DFT results

crystal; symmetry; system; method; remark; result; experiment
Ru + Bi system (two neutral atoms in free space); -; lowest-lying state found, central collision (b = 0), energy in the centre-of-mass frame; scalar-relativistic PBE0; not checked against measurements; "minimum interatomic separation R_min in a collision at 300 eV 1.008 Å; minimum interatomic separation R_min in a collision at 1000 eV 0.755 Å; minimum interatomic separation R_min in a collision at 3000 eV 0.553 Å"; -
splitting of SiI2(CH3)2* into co-products SiI2CH3* and CH3* on the (110) face of molybdenum; -; -; RPBE//rev-vdW-DF2; "the path may rise further; it probably has a faster way to split; only an estimate, as no saddle converged; further bonds break past the saddle"; "activation barrier relative to the adsorbed reactant 0.08 eV; saddle-point energy with respect to the gaseous reactant -0.13 eV"; -
InGaZnO4; P2/m; Hf on In's site next to a vacancy of Ga, Ga and Zn ordered in rows, charge -1, spin 1/2, on the In site with 6 O at a mean 2.19 Å, about C1 symmetry, nucleus: Zn with 4 O at 1.95 to 2.00 Å, 1.96 Å from the atom with the most spin, the lower in isotropic coupling's size of 2 such; DD-PBE0 on HSE06 geometries; the isotropic part lacks core polarization; "isotropic part of the zinc-67 hyperfine coupling -17.7 MHz; ⁶⁷Zn dipolar hyperfine coupling T (A∥ = a_iso + 2T) -1.87 MHz"; -
amorphous HfO2 with 6.7×10¹⁴ OH/cm²; -; "reaction [CH3S]* + HfCp(NMe2)3 → NMe2* + [CH3S]Hf(C5H5)(NMe2)2 (HfCp(NMe2)3 = (cyclopentadienyl)tris(dimethylamido)hafnium) at a full inhibitor layer of methanethiol (bound by MeSH + OH* → CH3S* + H2O; 3.3 per nm²), A = 1.19 nm² per cell"; ωB97M-V//r²SCAN+rVV10; "not checked against measurements; from a constrained structure, not a true saddle; one patch of a glass that a learned potential made; the true top may be higher"; "transition-state energy relative to the separated reactants -0.52 eV; activation barrier from the adsorbed state 0.65 eV"; -
Sc + Rb system (two neutral atoms in free space); -; lowest state identified, negative values mean the rubidium end is negative; scalar-relativistic r²SCAN; -; "dipole moment at R = 2 Å 3.17 D; dipole moment at R = 2.2 Å 4.25 D; dipole moment at R = 2.4 Å 5.07 D; dipole moment at R = 2.6 Å 5.59 D; dipole moment at R = 2.8 Å 5.98 D; dipole moment at R = 3 Å 6.34 D"; -
amorphous SiO2 with 4.1×10¹⁴ OH/cm²; -; "reaction O-[C4H12NSi]* + MoO2Cl2 → O-MoOCl2(O[C4H12NSi])* at a full inhibitor layer of bis(dimethylamino)dimethylsilane (bound by SiMe2(NMe2)2 + H* → SiC4H12N* + C2H7N; 2.1 per nm²), less one molecule per cell,, supercell area 1.45 nm², p_gas = 10 Pa"; transition-state theory on HSE06-D3(BJ)//r²SCAN+rVV10; "not checked against measurements; from a constrained structure, not a true saddle; one patch of a glass that a learned potential made; the product can fall back, so it assumes a further step that takes 1 s; the reference layer relaxed to a lower form; the slab has a lower form; with estimated vibrations"; "log10(net TOF / s⁻¹) at 250 °C, without competing reactions -10.6; log10(net TOF / s⁻¹) at 400 °C, without competing reactions -10.9; log10(net TOF / s⁻¹) at 550 °C, without competing reactions -11.4"; -
amorphous Si3N4 with 4.3 NH2 and 4.3 NH per nm²; -; reaction N-H* + SiH2(NEt2)2 → N-SiH(NEt2)2* + H2 (SiH2(NEt2)2 = bis(diethylamino)silane), 2.33 nm² cell; rev-vdW-DF2//r²SCAN+rVV10; "r2SCAN+rVV10 missed its lab check on barriers; its edge-sharing tetrahedra may be unusually reactive; one patch of a glass that a learned potential made; the slab has a lower form"; "activation barrier from the adsorbed state 1.46 eV; transition-state energy relative to the separated reactants 0.66 eV"; -
wurtzite ZnO with S on 2.08% of the anion sites; -; stress-free, Zn48O47S cell; r²SCAN+rVV10; -; "effective coordination of Zn atoms 4.0; average bond length of Zn 1.971 Å; effective coordination of O atoms 4.0; average bond length of O 1.969 Å; effective coordination of S atoms 4.0; average bond length of S 2.242 Å"; -
CoCp2 adsorbed on bare NiAl(110); -; molecular adsorption, coverage 1.08 nm⁻²; r²SCAN+rVV10; this method missed its lab check; adsorption energy E_ads (negative = exothermic) -1.03 eV; -
Si(100)-(2×1) with every dimer capped by one OH and one H, the OH groups aligned on one side of the row; -; "Al atom (in C2H6Al; bonded to 2 C, and to 2 O of the surface) of reacted AlMe3 (split into C2H7AlO (with OH from the slab, on O) and CH3 (on Si)), surface coverage 0.85 nm⁻²"; HSE06 ΔSCF on r²SCAN+rVV10 geometries; "its lab check passed, but had no case like this; its calibration, in a metal, may not carry over; other products may be lower"; aluminum 2p3/2 ionisation energy referred to the adsorbate-free surface's vacuum level after calibration against a single measured line 77.54 eV; -
zirconium nitride ZrN; #225; Pt diffusing by the vacancy mechanism, substitutional on the N site, paired with a N vacancy, chemical potentials limited by the elemental phases or spontaneous vacancy formation, competing compounds neglected; PBEsol on r²SCAN geometries; "the same calculation in r2SCAN missed its lab check; diffusion in real samples may be far faster"; "activation energy of diffusion with equilibrium vacancies, Zr-rich 3.52 eV; activation energy of diffusion with equilibrium vacancies, N-rich 6.49 eV"; -
B2 AuZn; #221; -; RPBE; the lattice has imaginary phonons at 295 K in one or more functionals; a 3.2213 Å; a = 3.152 Å (CsCl type (B2))